According to DFT-HSE06, interstitial O in amorphous InGaZnO4 (cooled at 3 K/ps) (at a site where it rests at charge 0 as a peroxide ion, with O bonded to Ga at 2.02 Å, In at 2.22 Å, and O bonded to In at 2.16 Å, In at 2.24 Å) (remark: a learned potential made the glass; not checked against measurements, and a related check on crystals missed; the RPA puts such levels lower in energy; one site in one model) has a (0/2-) thermodynamic transition level below the conduction band edge of 1.02 eV.